First-principles data

hexagonal AgZr4InC2 (P-6m2) by hybrid DFT (HSE06) => DOS within ~0.2 eV of EF 0.490 states/eV per atom
monoclinic Rb2BiSbO4 (C2), +3% uniaxial strain along [100] by DFT (PBEsol) (remark: without LO-TO splitting) => highest-frequency Γ mode without LO–TO splitting 583 cm⁻¹